{"formula": "hexagonal FeNi2", "sg": "P-62m, no. 189", "case": "(10-10) face, slab thickness = 17.6 Å", "xc": "MS-PBEl", "E_vac − EF [eV]": 4.60}